Calculated properties

Si(100)-(2×1) surface with every surface dimer terminated by one Br per atom, etch step (*Si)2SiBr2 + Br(g) → (*Si)SiBr3 + *Si• (Br• breaking the Si-Si back bond; once the site has reacted with 1 Br2), surface area of 1.18 nm² per cell | r2SCAN+rVV10 (remark: includes the strain of a crowded layer; one ligand starts as a bridge to another atom; other bonds change too) | length of the new Si-Br bond in the product 2.23 Å